With r²SCAN, we obtain for intermetallic MgZrNi₂ (Fm3̄m, cubic) (remark: metallic, and in good metals electrons carry most of the heat) a κel at 300 K from the Wiedemann–Franz relation of 41 W m⁻¹ K⁻¹, a bulk modulus divided by modulus of rigidity of 2.27, a longitudinal wave speed cL of 5.61 km/s, a transverse wave speed cT of 2.96 km/s, a mean sound velocity vm of 3.31 km/s, a θ_Debye of 400 K and an amorphous limit of the lattice thermal conductivity of 1.1 W m⁻¹ K⁻¹. With r²SCAN, we obtain for V4ZnGaC2 (P-6m2) (remark: metallic, and in good metals electrons carry most of the heat) a κel at 300 K from the Wiedemann–Franz relation of 18 W m⁻¹ K⁻¹, a bulk modulus divided by modulus of rigidity of 1.46, a longitudinal wave speed cL of 7.34 km/s, a transverse wave speed cT of 4.39 km/s, a mean sound velocity vm of 4.86 km/s, a θ_Debye of 635 K and an amorphous limit of the lattice thermal conductivity of 1.7 W m⁻¹ K⁻¹. With r²SCAN, we obtain for Sr2LaAl9 (R-3m) (remark: metallic, and in good metals electrons carry most of the heat) a κel at 300 K from the Wiedemann–Franz relation of 20 W m⁻¹ K⁻¹, a bulk modulus divided by modulus of rigidity of 1.53, a longitudinal wave speed cL of 5.73 km/s, a transverse wave speed cT of 3.39 km/s, a mean sound velocity vm of 3.75 km/s, a θ_Debye of 401 K and an amorphous limit of the lattice thermal conductivity of 0.90 W m⁻¹ K⁻¹. Calculations on intermetallic Ir₇Ga (Fm3̄m, cubic) with r²SCAN (remark: metallic, and in good metals electrons carry most of the heat) yield a κel at 300 K from the Wiedemann–Franz relation of 80 W m⁻¹ K⁻¹, a bulk modulus divided by modulus of rigidity of 1.81, a longitudinal wave speed cL of 5.35 km/s, a transverse wave speed cT of 3.02 km/s, a mean sound velocity vm of 3.36 km/s, a θ_Debye of 413 K and an amorphous limit of the lattice thermal conductivity of 1.1 W m⁻¹ K⁻¹. Calculations on ZrTa₃C₄ (zirconium tantalum carbide) (Pm3̄m, cubic) with r²SCAN (remark: metallic, and in good metals electrons carry most of the heat) yield a κel at 300 K from the Wiedemann–Franz relation of 35 W m⁻¹ K⁻¹, a bulk modulus divided by modulus of rigidity of 1.40, a longitudinal wave speed cL of 7.04 km/s, a transverse wave speed cT of 4.26 km/s, a mean sound velocity vm of 4.71 km/s, a θ_Debye of 621 K and an amorphous limit of the lattice thermal conductivity of 1.7 W m⁻¹ K⁻¹. Calculations on LaCuGe₂ (lanthanum copper germanide) (Cmcm, orthorhombic) with r²SCAN (remark: metallic, and in good metals electrons carry most of the heat) yield a κel at 300 K from the Wiedemann–Franz relation of 20 W m⁻¹ K⁻¹, a bulk modulus divided by modulus of rigidity of 1.88, a longitudinal wave speed cL of 4.58 km/s, a transverse wave speed cT of 2.56 km/s, a mean sound velocity vm of 2.85 km/s, a θ_Debye of 312 K and an amorphous limit of the lattice thermal conductivity of 0.73 W m⁻¹ K⁻¹. With r2SCAN+rVV10, we obtain for CuGeAsTe (R3m) (remark: metallic, and in good metals electrons carry most of the heat) an electronic part of the thermal conductivity (WF law, r2SCAN, 300 K) of 15 W m⁻¹ K⁻¹, a bulk modulus divided by modulus of rigidity of 3.09, a longitudinal wave speed cL of 4.03 km/s, a transverse wave speed cT of 1.91 km/s, a mean sound velocity vm of 2.15 km/s, a θ_Debye of 222 K and an amorphous limit of the lattice thermal conductivity of 0.52 W m⁻¹ K⁻¹. With r²SCAN, we obtain for intermetallic YPdZn (Pnma, orthorhombic) (remark: metallic, and in good metals electrons carry most of the heat) a κel at 300 K from the Wiedemann–Franz relation of 27 W m⁻¹ K⁻¹, a bulk modulus divided by modulus of rigidity of 4.02, a longitudinal wave speed cL of 4.17 km/s, a transverse wave speed cT of 1.80 km/s, a mean sound velocity vm of 2.04 km/s, a θ_Debye of 226 K and an amorphous limit of the lattice thermal conductivity of 0.60 W m⁻¹ K⁻¹. With r²SCAN, we obtain for intermetallic Zr₂InAl (P4/mmm, tetragonal) (remark: metallic, and in good metals electrons carry most of the heat) a κel at 300 K from the Wiedemann–Franz relation of 35 W m⁻¹ K⁻¹, a bulk modulus divided by modulus of rigidity of 1.84, a longitudinal wave speed cL of 5.24 km/s, a transverse wave speed cT of 2.94 km/s, a mean sound velocity vm of 3.27 km/s, a θ_Debye of 356 K and an amorphous limit of the lattice thermal conductivity of 0.82 W m⁻¹ K⁻¹. With r²SCAN, we obtain for intermetallic Zr₆ZnBi₂ (P6̄2m, hexagonal) (remark: metallic, and in good metals electrons carry most of the heat) a κel at 300 K from the Wiedemann–Franz relation of 17 W m⁻¹ K⁻¹, a bulk modulus divided by modulus of rigidity of 1.85, a longitudinal wave speed cL of 4.71 km/s, a transverse wave speed cT of 2.64 km/s, a mean sound velocity vm of 2.94 km/s, a θ_Debye of 309 K and an amorphous limit of the lattice thermal conductivity of 0.69 W m⁻¹ K⁻¹. Calculations on intermetallic BaPd (Cmcm, orthorhombic) with r²SCAN (remark: metallic, and in good metals electrons carry most of the heat) yield a κel at 300 K from the Wiedemann–Franz relation of 20 W m⁻¹ K⁻¹, a bulk modulus divided by modulus of rigidity of 2.31, a longitudinal wave speed cL of 2.84 km/s, a transverse wave speed cT of 1.49 km/s, a mean sound velocity vm of 1.66 km/s, a θ_Debye of 158 K and an amorphous limit of the lattice thermal conductivity of 0.33 W m⁻¹ K⁻¹. With r²SCAN, we obtain for Sc₃TiN₄ (scandium titanium nitride) (Cmmm, orthorhombic) (remark: metallic, and in good metals electrons carry most of the heat) a κel at 300 K from the Wiedemann–Franz relation of 49 W m⁻¹ K⁻¹, a bulk modulus divided by modulus of rigidity of 1.27, a longitudinal wave speed cL of 10.2 km/s, a transverse wave speed cT of 6.32 km/s, a mean sound velocity vm of 6.97 km/s, a θ_Debye of 939 K and an amorphous limit of the lattice thermal conductivity of 2.6 W m⁻¹ K⁻¹. Calculations on intermetallic BaCuAu (P6̄m2, hexagonal) with r²SCAN (remark: metallic, and in good metals electrons carry most of the heat) yield a κel at 300 K from the Wiedemann–Franz relation of 48 W m⁻¹ K⁻¹, a bulk modulus divided by modulus of rigidity of 2.41, a longitudinal wave speed cL of 3.06 km/s, a transverse wave speed cT of 1.58 km/s, a mean sound velocity vm of 1.77 km/s, a θ_Debye of 177 K and an amorphous limit of the lattice thermal conductivity of 0.39 W m⁻¹ K⁻¹. With r²SCAN, we obtain for intermetallic PrPdIn (P6̄2m, hexagonal) (remark: metallic, and in good metals electrons carry most of the heat) a κel at 300 K from the Wiedemann–Franz relation of 9.7 W m⁻¹ K⁻¹, a bulk modulus divided by modulus of rigidity of 3.37, a longitudinal wave speed cL of 3.74 km/s, a transverse wave speed cT of 1.72 km/s, a mean sound velocity vm of 1.94 km/s, a θ_Debye of 202 K and an amorphous limit of the lattice thermal conductivity of 0.49 W m⁻¹ K⁻¹. Calculations on LaMn₂Si₂ (lanthanum manganese silicide) (I4/mmm, tetragonal) with r²SCAN (remark: metallic, and in good metals electrons carry most of the heat) yield a κe at 300 K (Wiedemann–Franz, PBEsol) of 2.7 W m⁻¹ K⁻¹, a bulk modulus divided by modulus of rigidity of 1.28, a longitudinal wave speed cL of 5.69 km/s, a transverse wave speed cT of 3.52 km/s, a mean sound velocity vm of 3.88 km/s, a θ_Debye of 437 K and an amorphous limit of the lattice thermal conductivity of 1.0 W m⁻¹ K⁻¹. Calculations on intermetallic Sc₃NiGa₂Al₃ (P6̄2m, hexagonal) with r²SCAN (remark: metallic, and in good metals electrons carry most of the heat) yield a κel at 300 K from the Wiedemann–Franz relation of 24 W m⁻¹ K⁻¹, a bulk modulus divided by modulus of rigidity of 1.27, a longitudinal wave speed cL of 6.91 km/s, a transverse wave speed cT of 4.28 km/s, a mean sound velocity vm of 4.72 km/s, a θ_Debye of 547 K and an amorphous limit of the lattice thermal conductivity of 1.3 W m⁻¹ K⁻¹. Calculations on intermetallic MgHfIrZn (F4̄3m, cubic) with r²SCAN (remark: metallic, and in good metals electrons carry most of the heat) yield a κel at 300 K from the Wiedemann–Franz relation of 27 W m⁻¹ K⁻¹, a bulk modulus divided by modulus of rigidity of 2.64, a longitudinal wave speed cL of 4.34 km/s, a transverse wave speed cT of 2.18 km/s, a mean sound velocity vm of 2.44 km/s, a θ_Debye of 286 K and an amorphous limit of the lattice thermal conductivity of 0.75 W m⁻¹ K⁻¹. Calculations on intermetallic PdZn₃ (I4/mmm, tetragonal) with r²SCAN (remark: metallic, and in good metals electrons carry most of the heat) yield a κel at 300 K from the Wiedemann–Franz relation of 81 W m⁻¹ K⁻¹, a bulk modulus divided by modulus of rigidity of 2.94, a longitudinal wave speed cL of 4.61 km/s, a transverse wave speed cT of 2.23 km/s, a mean sound velocity vm of 2.50 km/s, a θ_Debye of 310 K and an amorphous limit of the lattice thermal conductivity of 0.87 W m⁻¹ K⁻¹. Calculations on HoPt₂Si (holmium platinum silicide) (Pnma, orthorhombic) with r²SCAN (remark: metallic, and in good metals electrons carry most of the heat) yield a κel at 300 K from the Wiedemann–Franz relation of 12 W m⁻¹ K⁻¹, a bulk modulus divided by modulus of rigidity of 2.74, a longitudinal wave speed cL of 4.15 km/s, a transverse wave speed cT of 2.06 km/s, a mean sound velocity vm of 2.31 km/s, a θ_Debye of 266 K and an amorphous limit of the lattice thermal conductivity of 0.69 W m⁻¹ K⁻¹. Calculations on NbGa3 (I4/mmm) with r²SCAN (remark: metallic, and in good metals electrons carry most of the heat) yield a κel at 300 K from the Wiedemann–Franz relation of 29 W m⁻¹ K⁻¹, a bulk modulus divided by modulus of rigidity of 1.39, a longitudinal wave speed cL of 5.78 km/s, a transverse wave speed cT of 3.50 km/s, a mean sound velocity vm of 3.87 km/s, a θ_Debye of 461 K and an amorphous limit of the lattice thermal conductivity of 1.1 W m⁻¹ K⁻¹. Calculations on Pd₃Si (palladium silicide) (Pnma, orthorhombic) with r²SCAN (remark: metallic, and in good metals electrons carry most of the heat) yield a κel at 300 K from the Wiedemann–Franz relation of 30 W m⁻¹ K⁻¹, a bulk modulus divided by modulus of rigidity of 3.65, a longitudinal wave speed cL of 4.91 km/s, a transverse wave speed cT of 2.20 km/s, a mean sound velocity vm of 2.48 km/s, a θ_Debye of 303 K and an amorphous limit of the lattice thermal conductivity of 0.87 W m⁻¹ K⁻¹. Calculations on intermetallic Ba₄RhAuZn₂ (P6̄m2, hexagonal) with r2SCAN+rVV10 (remark: metallic, and in good metals electrons carry most of the heat) yield an electronic part of the thermal conductivity (WF law, r2SCAN, 300 K) of 10 W m⁻¹ K⁻¹, a bulk modulus divided by modulus of rigidity of 3.63, a longitudinal wave speed cL of 2.25 km/s, a transverse wave speed cT of 1.01 km/s, a mean sound velocity vm of 1.14 km/s, a θ_Debye of 101 K and an amorphous limit of the lattice thermal conductivity of 0.21 W m⁻¹ K⁻¹. Calculations on Sc₆GeSe₅ (C2/m, monoclinic) with r²SCAN (remark: metallic, and in good metals electrons carry most of the heat) yield a κel at 300 K from the Wiedemann–Franz relation of 25 W m⁻¹ K⁻¹, a bulk modulus divided by modulus of rigidity of 1.66, a longitudinal wave speed cL of 5.51 km/s, a transverse wave speed cT of 3.18 km/s, a mean sound velocity vm of 3.53 km/s, a θ_Debye of 384 K and an amorphous limit of the lattice thermal conductivity of 0.88 W m⁻¹ K⁻¹. Calculations on La₂Pt₃Si (lanthanum platinum silicide) (Pmm2, orthorhombic) with r²SCAN (remark: metallic, and in good metals electrons carry most of the heat) yield a κe at 300 K (Wiedemann–Franz, PBEsol) of 13 W m⁻¹ K⁻¹, a bulk modulus divided by modulus of rigidity of 4.38, a longitudinal wave speed cL of 3.62 km/s, a transverse wave speed cT of 1.51 km/s, a mean sound velocity vm of 1.71 km/s, a θ_Debye of 181 K and an amorphous limit of the lattice thermal conductivity of 0.47 W m⁻¹ K⁻¹.